{"compound": "Co3NiCu3Zn", "space_group": "P-6m2", "method": "GGA-PBEsol", "density of states within about 0.2 eV of the Fermi level [states/eV per atom]": 0.807, "spin polarisation near the Fermi level [%]": -52.81, "largest spin moment on one atom [μB]": 1.527}
{"compound": "Na2WTlF6", "space_group": "Fm-3m", "method": "GGA-PBEsol", "density of states within about 0.2 eV of the Fermi level [states/eV per atom]": 1.460}
{"compound": "rutile-type RuO2", "method": "GGA-PBE", "density of states within about 0.2 eV of the Fermi level [states/eV per atom]": 0.565}
{"compound": "Li2SnSi", "space_group": "P63/mmc", "system": "at 2 GPa", "method": "GGA-PBE", "density of states within about 0.2 eV of the Fermi level [states/eV per atom]": 0.368}
{"compound": "Na2NiO6", "space_group": "R-3", "method": "GGA-PBE", "density of states within about 0.2 eV of the Fermi level [states/eV per atom]": 0.444, "spin polarisation near the Fermi level [%]": -19.77}
{"compound": "BaSrNb2O6", "space_group": "Fm-3m", "method": "r2SCAN meta-GGA", "density of states within about 0.2 eV of the Fermi level [states/eV per atom]": 0.256, "shear modulus (Hill average) [GPa]": 93.10, "Young's modulus (Hill average) [GPa]": 239.6, "elastic constant C11 [GPa]": 352.5, "elastic constant C12 [GPa]": 104.5, "elastic constant C44 [GPa]": 76.74}
{"compound": "delta1-MoN", "method": "BLYP", "density of states within about 0.2 eV of the Fermi level [states/eV per atom]": 0.615, "mean Fermi velocity [10⁵ m/s]": 5.616}
{"compound": "BaIn2Si2", "space_group": "P4mm", "method": "PW91", "remark": "doubtful", "density of states within about 0.2 eV of the Fermi level [states/eV per atom]": 0.207}
{"compound": "SnZnSeTe", "space_group": "P4/mmm", "method": "r2SCAN meta-GGA", "density of states within about 0.2 eV of the Fermi level [states/eV per atom]": 0.261, "mean Fermi velocity [10⁵ m/s]": 7.760}
{"compound": "Pd2GeSi", "space_group": "Pmc21", "method": "GGA-PBE", "density of states within about 0.2 eV of the Fermi level [states/eV per atom]": 0.289}
{"compound": "SrGa2", "space_group": "P6/mmm", "method": "r2SCAN meta-GGA", "remark": "doubtful", "density of states within about 0.2 eV of the Fermi level [states/eV per atom]": 0.396, "mean Fermi velocity [10⁵ m/s]": 5.730}
{"compound": "VWGe2Si2", "space_group": "P4/mmm", "system": "(001) biaxial strain, ε_∥ = +2%, ε_⊥ = 0", "method": "GGA-PBEsol", "density of states within about 0.2 eV of the Fermi level [states/eV per atom]": 0.361, "energy relative to the unstrained cell [meV/atom]": 14.02, "mean in-plane stress, positive in tension [GPa]": 8.255}
{"compound": "NaLaVO4", "space_group": "I4mm", "system": "sheared by +5.4% between the [001] and [100] axes", "method": "GGA-PBE", "density of states within about 0.2 eV of the Fermi level [states/eV per atom]": 0.505, "spin polarisation near the Fermi level [%]": 86.83, "largest spin moment on one atom [μB]": 0.703, "energy relative to the unstrained cell [meV/atom]": 6.555, "shear stress [GPa]": 3.062}
{"compound": "ErNi4Ag", "space_group": "F-43m", "system": "-1.5% (001) biaxial strain", "method": "GGA-PBEsol", "remark": "doubtful", "density of states within about 0.2 eV of the Fermi level [states/eV per atom]": 2.005, "spin polarisation near the Fermi level [%]": -54.55, "energy relative to the unstrained cell [meV/atom]": -37.22}
{"compound": "Ta2NbMoP4", "space_group": "P3m1", "method": "TPSS", "density of states within about 0.2 eV of the Fermi level [states/eV per atom]": 0.310}
{"compound": "SnSe2", "space_group": "P63/mmc", "method": "GGA-PBEsol", "density of states within about 0.2 eV of the Fermi level [states/eV per atom]": 0.416}